Q: What does r2SCAN give for Ba12Cu5In (space group #71)?
A: The net moment is 0.03 μB/atom.

Q: What does r2SCAN give for Zr2V17 (space group #166)?
A: The net moment is 0.06 μB/atom.

Q: What does r²SCAN+U give for KMnScF6 (space group #163)?
A: The net moment is 0.56 μB/atom.

Task: estimate the r2SCAN result for Ni7Pt3 (space group #12).
Answer: net moment 0.69 μB/atom